formula & space group & system & theory & remark & result & measured \\
\hline
Cr2TaNbC4 & R3m & R3m order with 20% unlike pairs & PBEsol+DMFT & - & largest persistent d-electron local moment in the paramagnet 1.182 μB; largest instantaneous d-shell magnetic moment 2.215 μB; quasiparticle mass renormalisation 2.272 & - \\
Y$_2$ScCu$_9$ intermetallic & R$\bar{3}$m & - & PBEsol & - & formation energy per atom -0.16 eV atom⁻¹ & - \\
SbSeBr & P3m1 & - & vdW-DF3-opt2 & - & calculated lowest direct band-gap energy E$_{dir}$ 0.883 eV & - \\
LaHfNO$_2$ & Imma & at 2.5 GPa & PET-OMat-S+D3(BJ) (machine-learned potential) & - & average volume per atom 13.6 Å3/atom & - \\
silver nickel vanadium sulfide (AgNi$_2$VS$_4$) & P$\bar{4}$2m & - & MACE-MPA-0 (machine-learned potential) & - & lowest optical phonon frequency at Γ (imaginary shown as negative) 46.43 cm^-1 & - \\
Al$_5$C$_3$N & P6$_3$mc & - & r2SCAN & - & compression modulus 177 GPa & - \\
EuCu intermetallic & P6$_3$/mmc & - & HSEsol & - & total magnetic moment per atom 3.62 μ_B/atom & - \\
Al$_4$N$_2$AsSb & Pmm2 & - & PBEsol & - & formation energy per atom -0.46 eV atom⁻¹ & - \\
FePtCu intermetallic & Imm2 & spins parallel & MS-PBEl & - & total magnetic moment per atom 1.15 μ_B/atom & - \\
Ta$_2$RuPt intermetallic & Cmmm & +0.8% uniaxial strain along [001] & r2SCAN-L & - & N(E) within ~0.2 eV of E$_F$ 0.539 states/eV per atom & - \\
zirconium titanium cobalt germanide (Zr$_3$TiCo$_4$Ge$_4$) & Pm & +2.4% uniaxial strain along [100] & PBEsol & - & average volume per atom 14.8 Å3/atom & - \\
Pt$_2$In$_3$ intermetallic & P$\bar{3}$m1 & - & r2SCAN & - & compression modulus 128 GPa & - \\
magnesium cadmium mercury selenide (MgCd$_2$Hg$_2$Se$_5$) & C2 & - & PBEsol & doubtful: it relaxed to a cell whose proportions differ from the given one's by over 8% & average volume per atom 28.1 Å3/atom & - \\
Lu$_2$Fe$_2$O$_3$Se$_2$ & I4/mmm & on the lattice of Pr2Fe2O3Se2 & PBEsol+DMFT & - & largest persistent d-electron local moment in the paramagnet 3.762 μB; largest instantaneous d-shell magnetic moment 3.797 μB & - \\
In$_2$Ga$_2$Se$_3$S & Fmm2 & - & PBEsol & - & formation energy per atom -0.48 eV atom⁻¹ & - \\
titanium cobalt nickel germanide (TiCoNi$_2$Ge$_2$) & P4mm & on the lattice of TiPdNi2Ge2 & PBEsol & - & C$_{13}$ 101.2 GPa; C$_{33}$ 214.2 GPa; C$_{44}$ 31.08 GPa; largest on-site spin moment 1.217 μB; isotropic Poisson ratio (VRH) 0.349; longitudinal acoustic velocity (polycrystalline average) 4.915 km/s & - \\
Ti$_6$Sb$_2$O & C2/m & - & PBEsol & - & N(E) within ~0.2 eV of E$_F$ 0.843 states/eV per atom; Voigt–Reuss–Hill shear modulus 42.29 GPa; E$_{VRH}$ 115.1 GPa; isotropic Poisson ratio (VRH) 0.361; longitudinal acoustic velocity (polycrystalline average) 5.561 km/s; transverse acoustic velocity v$_T$ in polycrystalline form 2.591 km/s & - \\
Ti$_2$CoCu intermetallic & I4/mmm & - & LDA & doubtful: it includes the strain energy of another functional's geometry & formation energy per atom -0.14 eV atom⁻¹ & - \\
lithium palladium sulfide (Li$_2$PdS$_2$) & Cmc2$_1$ & - & LDA & - & calculated energy gap 0.64 eV & - \\
Ga$_3$BP$_4$ & I$\bar{4}$2m & at 6 GPa & PBEsol & - & directionally averaged hole effective mass (harmonic mean) 0.257 m_e & - \\
Al$_4$NPSb$_2$ & R3m & - & PET-MAD-S 1.6 (machine-learned potential) & - & lowest optical phonon frequency at Γ (imaginary shown as negative) 24.18 cm^-1 & - \\
hafnium telluride (Hf$_3$Te) & I$\bar{4}$ & - & PBEsol & - & compression modulus 124 GPa & - \\
KLiTlBi intermetallic & R3m & - & PET-OMAD-S (machine-learned potential) & - & average volume per atom 32.3 Å3/atom & - \\
MnAu2 & I4/mmm & - & PBEsol & - & total magnetic moment per atom 1.31 μ_B/atom & saturation moment per atom 1.16 μB (tetragonal, in a saturating field, field-induced ferromagnetic state, extrapolated to infinite field and 0 K, magnetization) \\